DFT results

CdO4SnZn (space group Imma) was studied in MACE-MPA-0 (machine-learned potential), where its formation enthalpy equals -1.44 eV per atom.
Within DFT (PBEsol), As2Ga2PSb (space group Cm) is found to have a min. optical phonon freq. at Γ (imag. as negative) of 55.42 cm-1.
rutile MoO2 (space group P42/mnm) (at 5 GPa, started as Pnnm) was studied in DFT-LDA, where its DOS within ~0.2 eV of EF equals 1.004 states/eV per atom, its degree of spin polarisation around EF equals 29.66 % and its maximum local spin moment equals 1.107 Bohr magnetons.
Within DFT (r2SCAN), SD-Li2NO2P (+3% biaxial (010) strain at constant perpendicular cell length) is found to have an effective mass of electrons of 0.57 m0.
CHfNZr (space group P4/mmm) was studied in DFT (PBEsol), where its D_calc equals 10.20 g/cm³, its mean nearest-neighbour distance equals 2.289 Å, its cell length a equals 3.243 Å, its c lattice constant equals 4.579 Å and its mean bond length between the Hf site and its 6 nearest neighbours equals 2.292 Å.
CdHgPCl (space group Pmm2) (+1.2% biaxial strain in the (010) plane) was studied in DFT (PBE), where its average volume per atom equals 30.1 A^3/atom.
Within DFT (PBE), Ag2NiSn (space group P4/nmm) is found to have an average volume per atom of 17.1 A^3/atom.
WMo3S8 (space group Pmm2) was studied in GFN1-xTB (tight binding) (remark: doubtful: it relaxed to a cell whose proportions differ from the given one's by over 8%), where its hole conductivity effective mass (directional harmonic mean) equals 0.943 m0.